Calculated properties

1. AlScSr2S5 in Cmc21: HSE06 high-frequency relative permittivity 4.91, index of refraction 2.22, birefringence magnitude 0.079, normal-incidence reflectance below the band gap 0.143, α$_e$ 27.8 Å³ per formula unit